[r²SCAN+D3(BJ)-ATM+SOC] Ti₅TaN₆(010) slab [C2/m], 4.5 Å slab: density of states within about 0.2 eV of the Fermi energy = 0.563 states/eV per atom
[HSE06] ScAuIn [P6₃/mmc]: density of states within about 0.2 eV of the Fermi energy = 0.403 states/eV per atom
[vdW-DF-cx] Au₃CuIn [Pmmn]: density of states within about 0.2 eV of the Fermi energy = 0.361 states/eV per atom
[r²SCAN+D3(BJ)] Hf₂TaS₄Se₂ [C2/m], two-dimensional structure, 4 layers thick: density of states within about 0.2 eV of the Fermi energy = 0.331 states/eV per atom
[HSE12+SOC] ZrPtPdIn [F-43m], (110) surface, 6.9 Å film: density of states within about 0.2 eV of the Fermi energy = 0.324 states/eV per atom
[r²SCAN+SOC] IrSn4 [Ccce] (remark: doubtful): density of states within about 0.2 eV of the Fermi energy = 0.361 states/eV per atom
[HSE12] MgGa [P6̄m2]: density of states within about 0.2 eV of the Fermi energy = 0.312 states/eV per atom, average electron speed at the Fermi level = 13.81 10⁵ m/s
[r2SCAN] LaRhPdGa₂ [P4/nmm]: density of states within about 0.2 eV of the Fermi energy = 0.501 states/eV per atom
[vdW-DF3-opt1] V3Ru [Cmcm], (001) surface, 10.4 Å film: density of states within about 0.2 eV of the Fermi energy = 0.991 states/eV per atom
[PBEsol] Sc₂ZrIn(100) slab [I4/mmm], 10.9 Å slab: density of states within about 0.2 eV of the Fermi energy = 1.579 states/eV per atom
[PBEsol] Mg₄AgGa₅(110) slab [P4/mmm], 8.4 Å slab: density of states within about 0.2 eV of the Fermi energy = 0.421 states/eV per atom
[HSE03] ScAgGa, (100) film, about 9 Å thick ({11-20} on the underlying hexagonal axes), with Mg for the outermost Ag: density of states within about 0.2 eV of the Fermi energy = 0.645 states/eV per atom
[HSE06] CaNiAl, (010)-oriented film, about 8 Å thick, orientation given in the ordered crystal's axes, with cobalt in place of the outermost nickel: density of states within about 0.2 eV of the Fermi energy = 0.552 states/eV per atom, spin polarization P close to the Fermi level = -10.61 %, highest spin moment of any atom = 1.853 μ_B
[MS-PBEl] MgWRh₂(110) slab [P4/mmm], 8.1 Å slab: density of states within about 0.2 eV of the Fermi energy = 0.753 states/eV per atom
[PBEsol] Pr₂Pt₂In [P4/mbm]: density of states within about 0.2 eV of the Fermi energy = 3.251 states/eV per atom, spin polarization P close to the Fermi level = 81.86 %, highest spin moment of any atom = 1.915 μ_B
[rev-vdW-DF2] RhPtGe₂ [Pmn2₁]: density of states within about 0.2 eV of the Fermi energy = 0.187 states/eV per atom
[PBEsol] SrNiCu₂(101̄0) slab [R3̄m], 4.7 Å slab: density of states within about 0.2 eV of the Fermi energy = 0.532 states/eV per atom
[r²SCAN+SOC] SrLaIr2Ge4 [Amm2], (010) surface, 11.0 Å film: density of states within about 0.2 eV of the Fermi energy = 0.548 states/eV per atom
[vdW-DF2] VCo3Ga2 [P4/mmm], (110) surface, 11.4 Å film: density of states within about 0.2 eV of the Fermi energy = 0.827 states/eV per atom
[r2SCAN] MoRh₃Al₂(110) slab [P4/mmm], 4.0 Å slab (remark: doubtful): density of states within about 0.2 eV of the Fermi energy = 0.942 states/eV per atom
[r2SCAN] Ag7Cu2 [P-1]: density of states within about 0.2 eV of the Fermi energy = 0.240 states/eV per atom
[r2SCAN] WPt₂Ni, (100)-oriented film, approximately 10 Å in thickness, {110}-oriented with respect to the parent tetragonal axes: density of states within about 0.2 eV of the Fermi energy = 0.671 states/eV per atom
[LDA] Sc₃Zr(110) slab [P4/mmm], 6.8 Å slab: density of states within about 0.2 eV of the Fermi energy = 2.177 states/eV per atom
[r2SCAN] Mg2YPd4Al [R-3m], (11-20) surface, 4.5 Å film: density of states within about 0.2 eV of the Fermi energy = 0.511 states/eV per atom